First-principles data

## VMnTe3(10-1) (space group P2_1/m)
RPBE results
RPBE adsorption energy of H: 0.50 eV